Calculated properties

crystal, symmetry, method, result
Tl2S3 (thallium sulfide), C2/c, hybrid DFT (HSE06), "calculated smallest direct band-gap energy E_g,dir 1.64 eV; bandgap calculated with spin–orbit coupling (SOC) 1.25 eV"
CuC6O2NH4, P21/c, hybrid DFT (HSE06), "calculated smallest direct band-gap energy E_g,dir 2.57 eV"